an O vacancy in amorphous In-Ga-Zn oxide (In:Ga:Zn = 4:1:1) (174-atom sample no. 3) was studied in HISS + transition-state theory with r2SCAN prefactors (remark: a learned potential made the glass; not checked against measurements), where its activation energy for defect diffusion (charge +2, 100–400 °C) equals 1.37 eV and its log10 of the Arrhenius prefactor of the diffusivity in cm²/s for charge +2 between 100 and 400 °C equals 0.3.
Within HISS + transition-state theory with r2SCAN prefactors, amorphous indium tin zinc oxide (In:Sn:Zn = 3:1:2 in atomic ratio) with interstitial hydrogen (145-atom sample no. 3) (remark: a learned potential made the glass; the activation energy is too high, to judge by measurements on In-Ga-Zn oxides) is found to have an activation energy for defect diffusion (charge +1, 100–400 °C) of 1.15 eV and a log10 of the Arrhenius prefactor of the diffusivity in cm²/s for charge +1 between 100 and 400 °C of -1.5.
Within HSE06 + transition-state theory with r2SCAN prefactors, interstitial H in amorphous In-Sn-Zn oxide (In:Sn:Zn = 1:1:1) (150-atom sample no. 2) (remark: a learned potential made the glass; the activation energy is too high, to judge by measurements on In-Ga-Zn oxides) is found to have an activation energy for defect diffusion (charge +1, 100–400 °C) of 1.28 eV and a log10 of the Arrhenius prefactor of the diffusivity in cm²/s for charge +1 between 100 and 400 °C of -2.6.
Within HSE06 (relaxed in HSE06) + transition-state theory with r2SCAN prefactors, amorphous indium gallium magnesium oxide (In:Ga:Mg = 1:1:1 in atomic ratio) with interstitial hydrogen (154-atom sample no. 2) (remark: a learned potential made the glass; the activation energy is too high, to judge by measurements on In-Ga-Zn oxides) is found to have an activation energy for defect diffusion (charge +1, 100–400 °C) of 0.91 eV and a log10 of the Arrhenius prefactor of the diffusivity in cm²/s for charge +1 between 100 and 400 °C of -2.8.
H_i in a-In-Ge-O (In:Ge = 5:1) (mean over samples) was studied in HSE06 (relaxed in HSE06) + transition-state theory with r2SCAN prefactors (remark: a learned potential made the glass; the activation energy is too high, to judge by measurements on In-Ga-Zn oxides), where its activation energy for defect diffusion (charge +1, 100–400 °C) equals 1.10 eV.